gaseous ZrBr4, at 10 Pa with 100 Pa N2 as the bath gas by unimolecular rate theory on ωB97M-V//PBE0-D3(BJ) (remark: this method missed its lab check on main-group rates) → log10 of an upper bound on the total one-step unimolecular decomposition rate in s⁻¹ at 100 °C -37.4, log10 of an upper bound on the total one-step unimolecular decomposition rate in s⁻¹ at 200 °C -26.1, log10 of an upper bound on the total one-step unimolecular decomposition rate in s⁻¹ at 300 °C -18.9, log10 of an upper bound on the total one-step unimolecular decomposition rate in s⁻¹ at 400 °C -14.0
gas-phase dissociative electron attachment e⁻ + Hnacnac → CH3NHCCHC(CH3)NCH3⁻ + CH3, parent molecule: N,N'-dimethyl-2,4-pentanediimine (enamine) by r²SCAN-D4//ωB97X-D3(BJ) (remark: not checked against measurements) → reaction threshold energy from thermochemistry at 0 K 2.83 eV
gas-phase reaction RuF5 + SiH4 → RuHF4 + SiH3F by r²SCAN-D4//PBE0-D3(BJ) (remark: not checked against measurements; the reactants first form a complex; oxidative addition wasn't searched) → one-step barrier height in enthalpy at 298 K with respect to the free reactants -51.2 kJ mol⁻¹
gas-phase reaction HfI4 → HfI3 + I by PBE0-D3(BJ) (remark: not checked against measurements) → BDE at 298 K 352.7 kJ mol⁻¹, reaction entropy at a temperature of 298 K and a pressure of 1 bar 150 J/(mol K)
a-Al2O3 terminated by OH at an areal density of 7.2 nm⁻², band of the bend of OH bonded to two Al (the 4th highest in wavenumber of 6 such; one mode per cell), 1.1 nm² supercell by rev-vdW-DF2 (remark: not checked against measurements; one small patch, and a learned potential made the glass) → IIR per cell (E ⊥ surface) 44 km/mol
m-hafnium dioxide, carbon interstitial defect, μ_tot(q = -3) = 1 μB, μ_tot(q = -4) = 0 μB, q = -3 in a metastable atomic configuration by r2SCAN meta-GGA (remark: one charge is never the lowest (negative U); the same atoms are lower as another defect; the host also self-traps holes; such energies were too low in their lab check) → vertical optical emission energy, defect to valence band, charge -4 before capture 2.01 eV, vertical absorption energy for exciting a valence band electron to the defect at charge -3 4.42 eV
Ge-substituted ZrO2 with the tetragonal P42/nmc structure and an Ge cation fraction of 3.12%, zero external stress, random alloy modelled by one Zr31GeO64 SQS by r2SCAN meta-GGA (remark: the same calculation in r2SCAN+rVV10 missed its lab check) → energy relative to the polar orthorhombic Pca2_1 phase 2.3 meV per formula unit
clean ruthenium (0001) surface, reaction Ru(EtCp)2 → C14H17Ru* + H* (by C-H scission; Ru(EtCp)2 = bis(ethylcyclopentadienyl)ruthenium) at a full inhibitor layer of (dimethylamino)trimethylsilane (bound by SiMe3(NMe2) → SiC5H14N* + ½ H2; 1.9 per nm²), 1.57 nm² surface unit cell, gas-phase pressure of 10 Pa by transition-state theory on rev-vdW-DF2//r²SCAN+rVV10 (remark: not checked against measurements; assumes that the H is carried off; from a constrained structure, not a true saddle; the inhibitors move aside, over an unknown barrier; the top may be a constrained point on the way into the layer; with estimated vibrations) → common logarithm of the net per-site reaction rate in s⁻¹ at 150 °C, competition from other reactions ignored -2.7, common logarithm of the net per-site reaction rate in s⁻¹ at 250 °C, competition from other reactions ignored -2.6, common logarithm of the net per-site reaction rate in s⁻¹ at 350 °C, competition from other reactions ignored -2.5
oxygen vacancy (V_O) in amorphous indium gallium oxide with In:Ga = 1:1, mean over samples by DD-PBE0 + transition-state theory with r²SCAN prefactors (remark: a learned potential made the glass; not checked against measurements) → effective activation energy of defect diffusion, charge state +2, 100 to 400 °C 1.43 eV
dried amorphous SiO2 with 1.4 × 10¹⁴ free OH/cm² and strained, exposed surface Si, reaction HfCl4 → HfCl3* + Cl* at a full inhibitor layer of butanethiol (bound by BuSH → C4H9S* + H*; 0.7 per nm²), 1.45 nm² surface unit cell, gas-phase pressure of 10 Pa by transition-state theory on rev-vdW-DF2//r²SCAN+rVV10 (remark: not checked against measurements; from a constrained structure, not a true saddle; one patch of a glass that a learned potential made; the slab has a lower form; with estimated vibrations) → common logarithm of the forward reaction rate coefficient (per second, from the adsorbed state) at 250 °C 12.0
gas-phase dissociation BMe2(OH) → BMe(OH) + CH3 by B2GP-PLYP-D3(BJ)//ωB97X-D3(BJ) (remark: not checked against measurements) → bond cleavage energy at 0 K 4.31 eV
wurtzite GaN with Lu on 8.33% of the cation sites, (0001) film at 0% biaxial strain, one quasi-random Ga44Lu4N48 cell, uniform polarization reversal through the layered hexagonal structure by r²SCAN+rVV10 → mean anion shift relative to the cation sublattice 1.262 Å, anion effective charge Z_eff averaged over its displacement -2.98 e
clean TiN(100) surface, MoCl5 adsorbed on a full inhibitor layer of ethanol (bound by EtOH → C2H5O* + ½ H2; 6.7 per nm²), less one molecule per cell,, 1.78 nm² surface unit cell by optB88-vdW//r²SCAN+rVV10 (remark: not checked against measurements) → E_ads of the molecule (negative = bound) -2.42 eV
polar orthorhombic (Pca21) HfO2 with Sc on 6.25% of the cation sites and compensating vacancies on 1.56% of the O sites, (001) film at -1% biaxial strain, one quasi-random Hf30Sc2O63 cell by r2SCAN meta-GGA (remark: not checked against measurements) → mean static relative permittivity at constant strain 20.6, ε⊥ (static, normal to the film plane, fixed strain) 21.8, one third of the trace of the optical dielectric tensor 4.68, low-frequency dielectric constant along [100], the long axis, at constant strain 18.3, strain-clamped static dielectric constant εbb 21.6, static dielectric constant parallel to the polarization axis c at constant strain 21.8
sodium–ruthenium neutral-atom pair in isolation, spin treatment: unrestricted, state: lowest found by scalar-relativistic r²SCAN (remark: spin-contaminated, so the true ground state's may differ) → number of unpaired electrons (nα − nβ) at r = 0.2 Å 1, number of unpaired electrons (nα − nβ) at r = 0.8 Å 1, number of unpaired electrons (nα − nβ) at r = 1.6 Å 1
amorphous InGaZnO4 with a low mass density of 4.75 g cm⁻³, Ga atom (neighbours O at 1.79, 1.88 and 1.99 Å; H at 1.56 Å; nearest metal Ga at 3.02 Å; 1.56 Å from the defect) at interstitial H (charge -1; as H on metal; nearest metals Ga at 1.6 Å, Ga at 3.3 Å, Zn at 3.5 Å, Zn at 3.5 Å and Ga at 3.6 Å) by r2SCAN meta-GGA (remark: such values missed their lab check; a learned potential made the glass; usually not the lowest form at this charge; includes a lasting rearrangement of the glass) → ⁷¹Ga quadrupolar coupling constant C_Q 33.7 MHz, electric field gradient asymmetry parameter 0.80
polar orthorhombic (Pca21) HfO2 with In on 3.12% of the cation sites and Ta on 3.12% of the cation sites, stress-free, one quasi-random Hf30InTaO64 cell, single domain, axis 1 the long one and 3 along the polarization as counted from fluorite by HSE06 hybrid DFT (remark: not checked against measurements) → d33 -1.6 pm/V, d31 -4.6 pm/V, d32 -1.4 pm/V, d15 -3.7 pm/V, d24 5.4 pm/V, effective d33,f of a film clamped by its substrate, along c -3.23 pm/V
adsorbate-free W(110), Cl atom (bonded to 3 W of the surface; one of 2 alike) of the adsorbed product of the step MoO2Cl* → MoO2* + Cl* (earlier: MoO2Cl2 dissociates at its bond to Cl), surface concentration Γ = 0.88 nm⁻² by r²SCAN+rVV10 (remark: the product may have lower forms) → smallest r(Cl–W) to a substrate atom 2.52 Å, d_max(Cl–W) to the surface 2.58 Å, vertical distance above the highest heavy atom of the adsorbate-free surface 2.0 Å
splitting of surface-bound SiH into hydrogen and silicon adatoms on the (110) face of molybdenum precovered with 10.7 oxygen atoms per square nanometer, 1.12 nm² surface supercell by r²SCAN+rVV10//rev-vdW-DF2 (remark: the same calculation in rev-vdW-DF2 missed its lab check on clean surfaces' barriers; the layer has a lower arrangement that the search missed; the barrier may be far too high, as the path may not begin at the reactant's lowest pose; the layer rearranges into a higher form than its reference, and a lower one may exist; the saddle is mainly another motion than the bond's breaking) → activation energy from the adsorbed reactant 0.60 eV, ΔEa,app (covered − clean), with gas-phase reference states 0.75 eV
amorphous ternary oxide containing indium and gallium in a mole ratio of 1 to 5, Ga atom (with a share of the trapped electrons; neighbours O at 1.88, 1.91 and 2.07 Å; nearest metal In at 2.81 Å; 1.28 Å from the defect) at an O vacancy (charge 0; the missing O was bonded to 1 In and 3 Ga; nearest metals Ga at 1.3 Å, In at 2.2 Å, Ga at 2.4 Å, Ga at 3.0 Å and In at 3.5 Å) by HSE06 on r²SCAN geometries (remark: such values missed their lab check; a learned potential made the glass) → ⁷¹Ga quadrupolar coupling constant C_Q 34.7 MHz, electric field gradient asymmetry parameter 0.56
cobalt–zinc neutral-atom pair in isolation, b = 0 trajectory on the lowest electronic state found, as a function of relative translational energy by scalar-relativistic PBE0 (remark: not checked against measurements) → r_min at 1000 eV 0.533 Å, r_min at 3000 eV 0.3804 Å
reaction Ni(iPr-dad)* → Ni* + iPr-dad* on Al/Ni-terminated NiAl(110), iPr-dad: 1,4-diisopropyl-1,4-diazabutadiene by RPBE//rev-vdW-DF2 (remark: this method puts whole depositions too far uphill) → ΔE of reaction with adsorbates at infinite separation 0.96 eV
gas-phase reaction AlH2(CH3O) → AlH(CH3O) + H by ωB97M(2)//PBE0-D3(BJ) (remark: not checked against measurements) → reaction enthalpy ΔrH at T = 298 K 355.5 kJ mol⁻¹
bare Cu(111) versus methylated amorphous SiO2 (a model of SiOCH), with 2.8 Si-CH3 and 1.4 OH per nm², initial uptake of bis(cyclopentadienyl)ruthenium after the inhibitor butylphosphonic acid (100 Pa; a layer with a one-molecule gap in each cell wherever it stays, which leaves SiOCH with none), gas-phase precursor at a pressure of 10 Pa by transition-state theory on optB88-vdW//r²SCAN+rVV10 (no better than guessing on published processes) (remark: r2SCAN+rVV10 missed its lab check on sticking probabilities; first steps on ideal surfaces, not a film's selectivity; one patch of a glass that a learned potential made; the slab may have a lower form; this approach missed its lab check on selectivity; uptake on Cu(111) is rough; uptake on SiOCH may be too low) → log10 of the uptake rate ratio of Cu(111) to SiOCH at 250 °C -16.0, log10 of the uptake rate ratio of Cu(111) to SiOCH at 350 °C -13.4